Calculated properties

- Mo(110), with half a layer of O in threefold hollows (2×1), recoil ejection of Mo from the surface, kick along the outward normal to the Mo atom, which has 10 Mo-Mo and 2 Mo-O bonds to the surface and lies 1.12 Å below the highest atom, 1.12 nm² cell at 0 K, one trajectory after a recoil of 11.75 eV: r2SCAN molecular dynamics kinetic energy of Mo along the surface normal at t = 10.6 fs 10.19 eV, kinetic energy of Mo along the surface normal at t = 23.12 fs 8.12 eV, kinetic energy of Mo along the surface normal at t = 36.78 fs 7.00 eV, kinetic energy of Mo along the surface normal at t = 49.12 fs 5.84 eV, kinetic energy of Mo along the surface normal at t = 65.78 fs 4.36 eV, kinetic energy of Mo along the surface normal at t = 83.78 fs 3.09 eV